Computed values

Formula; Method; Minimum adatom–Al distance in the ground-state adsorption geometry [Å]; Vertical distance above the outermost atom of the clean surface, at the minimum-energy site [Å]; Unsigned Hirshfeld spin moment of the adatom in its ground-state adsorption site [μ_B]
lone P ad-atom on Al(100); r²SCAN+rVV10; 2.47; 1.42; 0.00